Calculated properties

bixbyite In2O3 (Ia-3), W on In's site next to a vacancy of In, charge +1, spin 1/2, on the In site with 6 O at a mean 2.18 Å and the In site with 6 O at a mean 2.19 Å, about C1 symmetry by HSE06 (remark: this charge is never the stable one) → sum of In atomic spin populations -0.02 electrons, sum of O atomic spin populations 1.02 electrons, sum of W atomic spin populations 0.00 electrons
hydroxylated monoclinic HfO2(-111), with 2.3 terminal OH and 2.3 bridging OH per nm², band of the bend of CH bonded to two C and Ru (mixed with the C-C stretch of CH bonded to two C and Ru; the highest in wavenumber of 4 such; one mode per cell) at the reacting site after the step O-H* + Ru(EtCp)(dmpd) → O-Ru(EtCp)* + Hdmpd (dmpd = 2,4-dimethylpentadienyl), 1.3 nm² cell by r2SCAN+rVV10 (remark: the product may have lower forms) → assigned motion's contribution to the vibrational band 33 %
adsorbate-free Mo (110) facet, Ti atom (in C4H12N2Ti; bonded to 2 N, and to 2 Mo of the surface) of the adsorbed product of the step Ti(NMe2)3* → Ti(NMe2)2* + NMe2* (earlier: Ti(NMe2)4 dissociates at its bond to NMe2), adsorbed at a surface density of 0.89 × 10¹⁴ per cm² by RPBE ΔSCF on r2SCAN+rVV10 geometries (remark: its lab check passed, but had no case like this; its calibration, in a metal, may not carry over; the product may have lower forms; less sure for a transition metal in a compound) → Ti 2p3/2 BE (vs. E_F, one-point calibration to experiment) 453.97 eV
isolated Ga atom on substrate-free 1T-HfSe2 single layer with a cross-layer Se vacancy pair on nearest-neighbour top and bottom sites by r2SCAN+rVV10 (remark: this method missed its lab check; may not be converged; the empty opening is metastable) → energy at the penetration transition state, referenced to the free atom -2.51 eV, ΔE_TS for passing through the sheet (ref. bulk Ga) 0.52 eV, transition-state energy for passing through the sheet, relative to an adatom on the pristine sheet -0.34 eV
three-reactant thermal ALD of rhodium on the Rh(111) facet, with a [RhCl(CO)2]2 dose, then an O2 dose, then a H2 dose, doses: 10 Pa for 2 s then 100 Pa for 10 s then 100 Pa for 10 s, with 5 s purges by a mean-field microkinetic model on RPBE//rev-vdW-DF2 (worse than guessing on published processes) (remark: this model missed its lab check; the model has no sink for the precursor's carbon, so any that stays limits growth; unlimited, CVD-like growth from an endless supply of gas) → net Rh growth per cycle at 200 °C 14 atoms/nm², net Rh growth per cycle at 300 °C 540 atoms/nm²
monoclinic ZrO2 (P21/c), defect pair of Si incorporated on the Zr sublattice and Nb incorporated on the Zr sublattice (SiZr–NbZr), charge 0, C1 symmetry, local vibrational mode: the highest of 2, mainly a stretch of O-Si by RPBE at r2SCAN's lattice (remark: its lab check passed, but had no case like this) → vibrational frequency in the harmonic approximation 920 1/cm
adsorbate-free Co (0001) facet, surface Co atom (bonded to 9 Co, and to Cl of the adsorbate; 0.1 Å above the adsorbate-free surface's top heavy atom; one of 5 alike) beside the adsorbed product of the step TiCl4 → TiCl3* + Cl*, adsorbed at a surface density of 1.19 × 10¹⁴ per cm² by RPBE ΔSCF on r2SCAN+rVV10 geometries (remark: its lab check passed, but had no case like this; the product may have lower forms; about the mean of a spin-split line) → XPS chemical shift of Co 2p3/2 from the substrate component -0.21 eV
alpha-Al2O3 (R-3c), Ga on Al's site next to Zr on Al's site, charge -1, atom: Zr with 6 O at 2.05 to 2.18 Å and 1 Ga at 2.52 Å, part of the defect by HSE06 ΔSCF on r2SCAN geometries (remark: such values missed their lab check, which had only other elements) → Zr 3d core-level binding energy shift relative to substitutional Zr on the Al site in charge state +1 -3.59 eV
P adatom on Ru(10-11), lowest-energy site at a coverage of 1.5 P/nm² by rev-vdW-DF2 → height of P relative to the top atomic plane of the clean surface 1.24 angstrom, closest phosphorus–ruthenium contact distance 2.35 angstrom, AIM atomic charge q_P -0.16 e
α-quartz SiO2 (P3221), Al on Si's site next to interstitial Li, in its lowest form at each charge by HSEsol (remark: not checked against measurements) → (0/+) thermodynamic transition level above the valence band edge 0.24 eV, pressure coefficient of the (+1/0) charge transition level with respect to the valence band edge 17 meV/GPa, ∂(E_CBM − ε(+1/0))/∂P 87 meV/GPa
amorphous indium gallium zinc oxide with an atomic ratio of In:Ga:Zn = 1:4:1, O atom (neighbours Ga at 1.82 Å (which has 4 O), In at 2.17 Å (6 O), Ga at 2.24 Å (5 O); 3.92 Å from the defect) at an O vacancy (charge +2; the missing O was bonded to 2 Ga and 1 Zn; nearest metals Ga at 2.2 Å, Zn at 2.5 Å, Ga at 2.9 Å, Ga at 3.0 Å and Ga at 3.2 Å), spectrum broadened by 1 eV, photon energies calibrated using the experimental ZnO peak by LAK with a full core hole on r2SCAN geometries (remark: such values missed their lab check; a learned potential made the glass; includes a lasting rearrangement of the glass) → onset energy of the oxygen K-edge NEXAFS spectrum at the 0.25 Mb level 531.41 eV, center of gravity of the O K-edge absorption from 528 to 548 eV 538.32 eV, energy position of peak 1 of 4 in the O K-edge X-ray absorption near-edge structure 532.4 eV, O K-edge XAS peak position (peak 2 of 4) 534.5 eV, O K-edge XAS peak energy E_peak (3rd of 4) 538.3 eV, oxygen K-edge absorption peak energy (4th of 4 peaks) 543.4 eV
gaseous YMe2(OH), name: hydroxodimethylyttrium by binary-encounter-Bethe (BEB) theory on G0W0 levels//ωB97X-D3(BJ) (remark: not checked against measurements) → total electron-impact ionization cross section at 10 eV 0.475 Å², total electron-impact ionization cross section at 12 eV 1.31 Å², total electron-impact ionization cross section at 15 eV 3.34 Å², total electron-impact ionization cross section at 20 eV 6.61 Å², total electron-impact ionization cross section at 30 eV 10.8 Å², total electron-impact ionization cross section at 50 eV 13.9 Å²
a-InGaO (In:Ga = 1:2), O atom (bonded to 2 In and 2 Ga; 2.80 Å from the defect) at an O vacancy (charge +2; the missing O was bonded to 2 In and 1 Ga; nearest metals In at 2.1 Å, Ga at 2.2 Å, In at 2.5 Å, In at 2.9 Å and In at 3.1 Å) by r2SCAN (remark: not checked against measurements; a learned potential made the glass; includes a lasting rearrangement of the glass; without the cell's charged background, about 0.2 eV higher per unit of positive charge; with the core hole its sign may differ) → initial-state O 1s core-level binding energy shift relative to the O average in the defect-free film -0.07 eV, O 1s binding energy shift without final-state effects, relative to the same atom in the absence of the defect 0.11 eV
LiNbO3-type LiTaO3, interstitial Pd atom (Pd_i) by r2SCAN with HSE06 band edges (remark: a lower state may be missing; a charge may not be stable; the guest may have taken a host atom's site; such peaks were too low in GaN) → free-to-bound emission peak (radiative electron capture, initial q = +3) 1.72 eV
SiO2 on the polar faces of 4H-SiC, C atom (bonded to 3 Si at 1.79 to 1.80 Å; 2.4 Å from the defect's centre; 1.0 Å into the 4H-SiC from the interface at the Si face (0001) of 4H-SiC) at a Si vacancy with added 2 H (charge -1; spin moment 1 μB; 3.4 Å into the 4H-SiC from the interface at the Si face (0001) of 4H-SiC) in a stack by PBEsol ΔSCF on HSE06 geometries (remark: atoms' shifts narrowly missed their lab check; one small model of the interface) → C 1s ΔBE, initial-state part (with defect minus without, same atom) -1.67 eV, final-state term of ΔE_B(C 1s) relative to the same atom in the defect-free model -0.31 eV
Sr+Ti co-substituted rocksalt AlN (cation-site fractions: 4.17% Sr, 4.17% Ti), 0 GPa, Al44Sr2Ti2N48 quasirandom supercell, single configuration by r2SCAN+rVV10 (remark: not checked against measurements) → cell parameter a 4.110 angstrom
hexagonal La2O3 (P-3m1), Si incorporated on the La sublattice (SiLa), charge -1, Cs symmetry, local vibrational mode: the 2nd highest of 2 by r2SCAN (remark: the structure may be metastable in r2SCAN) → mode kinetic energy fraction on O at 1.73 Å from the defect Si atom (higher value of 2 such neighbors) 0.40, proportion of the vibrational mode's kinetic energy localised on the silicon of the defect 0.40, kinetic energy distribution (KED) fraction for the more weakly contributing of 2 O atoms located 1.73 Å from the defect Si 0.12, angle between the c axis and the displacement of the defect Si atom 78 deg
the gas-phase dissociative ionization e⁻ + VH(NHMe)3 → V(NHMe)3 + H⁺ + 2 e⁻ by CCSD(T)//ωB97X-D3(BJ) (remark: not checked against measurements; some of this molecule's thresholds have a large triples correction) → thermodynamic threshold (T = 0 K) 16.19 eV
the gas-phase dissociation TeH(hmds) → TeH + hmds, hmds: bis(trimethylsilyl)amido by r2SCAN-D4//ωB97X-D3(BJ) (remark: not checked against measurements) → bond dissociation energy at 0 K 2.06 eV
an S vacancy with added Cl near the interface of amorphous SiO2 on monolayer MoS2, 1.5 Å into the monolayer MoS2 from interface 1 by r2SCAN+rVV10 (remark: one site in one model; one charge is only metastable; the same calculation in HSE06 missed its lab check) → defect level (0/-1) above the valence band edge of monolayer MoS2 1.87 eV
reaction Mo((CH3)3CN)2(N(CH3)2)2* → Mo(CH3C(CH2)(CH3)N)((CH3)3CN)(N(CH3)2)2* + H* on Si-terminated tetragonal MoSi2(112) precovered with 4.8 CH3 per nm², simulation cell of 1.65 nm² in the surface plane by harmonic transition-state theory on r2SCAN+rVV10//rev-vdW-DF2 (remark: the same calculation in rev-vdW-DF2 missed its lab check on clean surfaces' barriers; the surface itself rearranges; the layer rearranges into a higher form than its reference, and a lower one may exist; may be too fast, as any rise to the separated fragments isn't counted) → log₁₀ of the forward rate constant k_f (s⁻¹) at 200 °C -13.4, log₁₀ of the forward rate constant k_f (s⁻¹) at 300 °C -9.8, log₁₀ of the forward rate constant k_f (s⁻¹) at 400 °C -7.3, log10 of the reactive sticking probability at 300 °C, assuming no blocking by the layer -23.3
β-Si3N4 (P63/m), interstitial Ir atom (Ir_i), charge 0, spin 1/2, about C1 symmetry, nucleus: Si with 4 N at 1.74 to 1.82 Å and 1 Ir at 2.34 Å, 2.34 Å from the atom with the most spin by HSE06 → net unpaired spin inside the atomic Voronoi polyhedron -0.004 electrons, site-projected net spin of s character (PAW sphere) -0.001 electrons, p-orbital spin population in the atom's PAW sphere -0.002 electrons
polar orthorhombic (Pca21) Hf0.5Zr0.5O2 with Y on 9.38% of the cation sites and V on 9.38% of the cation sites, stress-free, one quasi-random Hf13Zr13Y3V3O64 cell by r2SCAN+rVV10 (remark: not checked against measurements; the polar phase is strongly distorted) → one third of the trace of the optical dielectric tensor 5.04
wz-ZnO(10-10) (bare, then O exchanged for 2 F, 0.7/nm²), recoil ejection of Zn from the surface, θ = 0° kick along the outward normal to Zn, 9.324 eV, anchored by 2 Zn-O and 2 Zn-F bonds, 1.36 Å below the highest atom, 1.34 nm² cell, 0 K, single trajectory by r2SCAN molecular dynamics → angle of departure from the surface normal as the recoiling ZnF comes clear 15 deg, lateral kinetic energy of ZnF as it clears the surface 0.05 eV, kinetic energy of the ZnF group about its centre of mass as it comes free 1.13 eV, slab kinetic energy as ZnF clears the surface 1.13 eV, maximum substrate atom displacement at the moment of ZnF escape 1.05 angstrom
Ge-for-Hf substitution in amorphous Hf41Si11N48, site average by PBEsol on r2SCAN geometries (remark: not checked against measurements; a learned potential made the glass) → substitutional formation energy referenced to bulk Ge and bulk Hf 3.67 eV
rhombohedral perovskite LaAlO3, defect pair of an interstitial H atom and Ca incorporated on the La sublattice (H_i–Ca_La), lowest-energy structure taken separately for each charge by HSE06 (remark: the pair may not be bound; not checked against measurements) → (2−/0) thermodynamic transition level above the valence band edge 4.58 eV
interstitial O in the subsurface of Si/Ti-terminated Ti5Si3(0001), O coverage 4.2 atoms/nm² (2 per cell), most weakly bound atom at its most stable subsurface site within 2.15 Å of the surface, the rest staying adsorbed by rev-vdW-DF2 → height of O relative to the top atomic plane of the clean surface -1.52 angstrom, closest oxygen–titanium contact distance 2.12 angstrom, distance d(O–O) to the nearest O 2.44 angstrom, shortest distance from this oxygen atom to another oxygen atom of the layer 2.44 angstrom, AIM atomic charge q_O -1.35 e
the reaction HI* → H* + I* on Si-terminated ZrSi2(021) (axes c < a < b) by harmonic transition-state theory on rev-vdW-DF2 (remark: this method missed its lab check on barriers; the saddle is mainly another motion than the bond's breaking) → log₁₀ of the forward rate constant k_f (s⁻¹) at 200 °C 11.6, log₁₀ of the forward rate constant k_f (s⁻¹) at 300 °C 11.9, log₁₀ of the forward rate constant k_f (s⁻¹) at 400 °C 12.1, log₁₀(k_−1/s⁻¹), reverse step, per site with θ = 1 for each reacting adsorbate, T = 300 °C -4.6, log10 of the reaction probability per incident gas molecule at 300 °C 0.0
first intermediate in the aqueous cleavage of the B-O bond of B(OH)2-OSi(OH)3 (a cluster model of borosilicate glass) by acid hydrolysis with H3O⁺, 4 further explicit waters, etchant at 1 mol/L, associative path; at this point: adduct by B3LYP-D4/C-PCM → B(central)–O(leaving) bond length 1.437 angstrom
diffusion of the interstitial N along the coincidence interface of Al-terminated θ-CuAl2(001) with TiN(001), coincidence-site match of 1:4 surface cells, θ = 0°, TiN strain 0.3%, 0.3% by r2SCAN (remark: this method missed its lab check; an idealized interface) → barrier height for diffusive migration along [010] 1.88 eV, barrier height for diffusive migration along [-100] 1.88 eV, minimum migration barrier over directions, relative to the bulk value 0.11 eV, migration barrier in the easiest direction minus the bulk's, plus the segregation energy 0.13 eV
Sn-doped polar orthorhombic ZrO2 (Pca2₁) with Sn on 6.25% of cation sites, lattice-matched to the polar phase's (001) plane under +2% biaxial strain, own minimum-energy orientation, cation disorder from a single Zr30Sn2O64 SQS by PBEsol (remark: not checked against measurements) → smallest pseudocubic lattice constant 4.993 angstrom, second-longest pseudocubic lattice parameter 5.149 angstrom, largest pseudocubic lattice parameter 5.368 angstrom
interstitial hydrogen in amorphous indium gallium zinc oxide (In:Ga:Zn = 1:3:6), sample #1 (154 atoms), Fermi level at the CBM, relative to ½H2 by HSE06 (relaxed in HSE06) (remark: a learned potential made the glass; the activation energy is too high, to judge by measurements) → E_form,min + E_mig (long-range), charge +1 0.39 eV